Calculated properties

rev-vdW-DF2 on r²SCAN+rVV10 geometries predicts that the reaction Si-Si + HF → Si-F + H-Si of one molecule with one Si-Si bond in hydrogenated amorphous SiC with 42 atomic percent hydrogen (simulated as Si40C44H60) (lowest value found among bonds of this type) (remark: the same calculation in r2SCAN+rVV10 missed its lab check on reaction energies; the glass is a bond-switching model) has an energy change on reaction, starting from the free gas and the gas-free glass (negative when favoured) of -1.85 eV.
ωB97M-V//r²SCAN+rVV10 gives the reaction O-H* + HfCp(NMe2)3 → O-Hf(C5H5)(NMe2)2* + HNMe2 (HfCp(NMe2)3 = (cyclopentadienyl)tris(dimethylamido)hafnium) at a full inhibitor layer of (dimethylamino)trimethylsilane (bound by SiMe3(NMe2) + H* → SiC3H9* + C2H7N; 2.8 per nm²) on a-SiO2 with a surface OH coverage of 4.1 per nm² (1.45 nm² surface unit cell) (remark: not checked against measurements; one patch of a glass that a learned potential made; the slab has a lower form) an energy of the separated products relative to the separated reactants of 0.23 eV.
rev-vdW-DF2 gives the reaction Rh(PF3)* → Rh* + PF3* on Si-terminated MnP-type RhSi(011) (axes b < a < c) (remark: this method puts whole depositions too far uphill) a reaction energy relative to isolated adsorbed species, without coadsorbate interactions of 0.69 eV.
r²SCAN+rVV10 gives the etch step (*Ge)SiF3 + F(g) → *Ge• + SiF4(g) (F• breaking the last Si-Ge back bond, from the Si side; once the site has reacted with 2 F2) on Si0.5Ge0.5(100)-(2×1), with one F on each dimer atom (initial first coordination shell of one Si: F at 1.56, 1.59, 1.59 Å and Ge at 2.36 Å, in-plane cell area 1.22 nm²) (remark: not checked against measurements; one random arrangement of the alloy) a net reaction energy including product desorption, relative to the separated reactants of -4.28 eV.
r²SCAN+rVV10//rev-vdW-DF2 predicts that AlH2I(ads) → AlH2(ads) + I(ads) on Al-terminated Al3Ti(110) (remark: this method puts whole depositions too far uphill) has a reaction energy relative to isolated adsorbed species, without coadsorbate interactions of 0.21 eV.
optB88-vdW//rev-vdW-DF2 gives cyclo[C(CH2CH3)(O)CCHCHCH]* + O* → cyclo[C(CH2CH3)(O)CCCHCH]* + OH* on Ru(10-15) (remark: not checked against measurements) a reaction energy relative to isolated adsorbed species, without coadsorbate interactions of 0.23 eV.
r²SCAN on r²SCAN+rVV10 geometries gives the reaction Ti-O + H2O → Ti-OH + H-O of one molecule with one Ti-O bond in amorphous TiSi2O6 (mean over 3 typical bonds) (remark: the same calculation in r2SCAN+rVV10 missed its lab check on reaction energies; a learned potential made the glass; the search is unsure in glasses with a metal; at some sites the attacked bond doesn't fully break) an energy change on reaction, starting from the free gas and the gas-free glass (negative when favoured) of 0.17 eV.
optB88-vdW//r²SCAN+rVV10 predicts that the reaction Hf(NMe2)4 → HfC8H24N4(H)* (in which the surface's O-H bond parts, with what it took from the surface in brackets; Hf(NMe2)4 = tetrakis(dimethylamido)hafnium) at a full inhibitor layer of methanethiol (bound by MeSH + OH* → CH3S* + H2O; 3.3 per nm²), less one molecule per cell, on a-HfO2 with a surface OH coverage of 6.7 per nm² (1.19 nm² surface unit cell) (remark: not checked against measurements; one patch of a glass that a learned potential made) has a reaction energy before product desorption, relative to the separated reactants of -2.05 eV.
rev-vdW-DF2//r²SCAN+rVV10 predicts that the etch step *Rh + *Cl → RhCl(g) (the Rh is an adatom, and takes Cl from the terrace) on Rh(111) with 1.0×10¹⁴ Cl/cm² on its terrace (surface unit cell of 0.99 nm²) (remark: not checked against measurements; its electronic state is in doubt; r2SCAN+rVV10's magnetism here may be an artefact; the open-shell product is less sure) has a reaction energy to the separated products of 4.34 eV and a product desorption energy of 4.36 eV.
RPBE//r²SCAN+rVV10 predicts that the etch step *TiCl + *Cl → TiCl2(g) (the Ti is an adatom, and takes Cl from the terrace) on Ti(0001) with 5.1×10¹⁴ Cl/cm² on its terrace (surface unit cell of 1.19 nm²) (remark: not checked against measurements; its electronic state is in doubt; r2SCAN+rVV10's magnetism here may be an artefact; the open-shell product is less sure) has a reaction energy to the separated products of 3.40 eV, a product desorption energy of 3.57 eV and an E_des of the product from its lowest-energy adsorbed state found of 3.67 eV.
optB88-vdW//rev-vdW-DF2 predicts that the dissociation of adsorbed CH3NCH2 into adsorbed CH3NCH and H on the N/Ti-terminated TiN(100) surface (remark: not checked against measurements) has a reaction energy relative to isolated adsorbed species, without coadsorbate interactions of 0.60 eV.
RPBE//rev-vdW-DF2 predicts that IrH(PF3)3(a) → Ir(PF3)3(a) + H(a) on the Ir(111) facet (remark: this method puts whole depositions too far uphill) has a reaction energy relative to isolated adsorbed species, without coadsorbate interactions of -0.40 eV.
RPBE//rev-vdW-DF2 predicts that the reaction Al(CH3CH(CH2)CH3)(EtCp)* → Al(CH3CH(CH2)CH3)* + (EtCp)* on Al/Co-terminated CoAl(110) (remark: this method puts whole depositions too far uphill; the program warned about an electronic state) has a reaction energy relative to isolated adsorbed species, without coadsorbate interactions of -0.23 eV.
RPBE//rev-vdW-DF2 gives RuH2(PF3)2(ads) → RuH(PF3)2(ads) + H(ads) on Al-terminated RuAl(100) (remark: this method puts whole depositions too far uphill) a reaction energy relative to isolated adsorbed species, without coadsorbate interactions of 0.59 eV.
r²SCAN+rVV10//rev-vdW-DF2 gives the reaction MoF2* + H* → MoF* + HF* on Mo(111) (remark: this method puts whole depositions too far uphill) a reaction energy relative to isolated adsorbed species, without coadsorbate interactions of 1.82 eV.
r²SCAN+rVV10 gives the etch step HBr(g) → Br (on 1 Ga) + H (on 1 O) (HBr splitting its H-Br bond, starting over Zn and O) on amorphous InGaZnO4 with 6.9 OH per nm² (1.16 nm² cell) (remark: not checked against measurements; one patch of a glass that a learned potential made; the surface is metastable, as it has a lower form) an energy of reaction, separated reactants to product of -1.29 eV.
rev-vdW-DF2 predicts that Al(CH3CH(CH2)CH3)(Me-amd)* → Al(CH3CH(CH2)CH3)* + Me-amd* on the Al/Sc-terminated Al3Sc(111) surface (Me-amd: N,N'-dimethylacetamidinate) (remark: this method puts whole depositions too far uphill) has a reaction energy relative to isolated adsorbed species, without coadsorbate interactions of 0.06 eV.
rev-vdW-DF2 on r²SCAN+rVV10 geometries predicts that the reaction B-N + NH3 → B-NH2 + H-N of one molecule with one B-N bond in sp²-hybridized amorphous BN (single site chosen for a low-energy TS and product: bond length 1.51 Å, B under attack bound to 3 N, departing N bound to 3 B with angles of 105° and 135° to that bond) (remark: the same calculation in r2SCAN+rVV10 missed its lab check on reaction energies; the glass is a bond-switching model) has an energy change on reaction, starting from the free gas and the gas-free glass (negative when favoured) of -2.63 eV.
r²SCAN+rVV10 gives the reaction O-H* + O-WCl4* → (O)2WCl3* + HCl (later ligand exchange; following O-H* + WCl5 → O-WCl4* + HCl; the grafted W is bonded to one O of the surface) on hydroxylated α-Al2O3(0001) with 15.3 bridging OH/nm² (surface cell area 1.37 nm²) (remark: not checked against measurements) a reaction energy to the separated products of 0.54 eV, a reaction energy to separated products at the most favorable site found of 0.38 eV, an energy change of reaction up to the adsorbed products of 0.09 eV and a desorption energy of the gaseous product of 0.46 eV.
rev-vdW-DF2 predicts that the reaction WO(Cp)* → W(Cp)* + O* on W(110) (remark: this method puts whole depositions too far uphill) has a reaction energy relative to isolated adsorbed species, without coadsorbate interactions of -0.11 eV.
r²SCAN+rVV10//rev-vdW-DF2 gives the reaction SiCl2N(C(CH3)(NCH(CH3)2))(CH(CH3)2)* → SiClN(C(CH3)(NCH(CH3)2))(CH(CH3)2)* + Cl* on Si-terminated NiSi2(111) (remark: not checked against measurements) a reaction energy relative to isolated adsorbed species, without coadsorbate interactions of -0.41 eV.
r²SCAN+rVV10//rev-vdW-DF2 gives SiHCH3(a) → SiCH3(a) + H(a) on the Si-terminated (112) face of the tetragonal polymorph of MoSi2 (remark: not checked against measurements; the surface itself rearranges) a reaction energy relative to isolated adsorbed species, without coadsorbate interactions of -0.34 eV.
optB88-vdW//r²SCAN+rVV10 gives the reaction MoO2Br2 → MoO2Br* + Br* on amorphous TiO2 with 4.1 OH per nm² (1.46 nm² cell) (remark: not checked against measurements; one patch of a glass that a learned potential made) a reaction energy before product desorption, relative to the separated reactants of -1.03 eV.
rev-vdW-DF2 gives the reaction Al(CH3CH(CH2)CH3)3I* + TiI3* → Al(CH3CH(CH2)CH3)2I* + Ti(CH3CH(CH2)CH3)I3* on Al-terminated γ-TiAl(110) (remark: this method puts whole depositions too far uphill) a reaction energy relative to isolated adsorbed species, without coadsorbate interactions of -0.32 eV.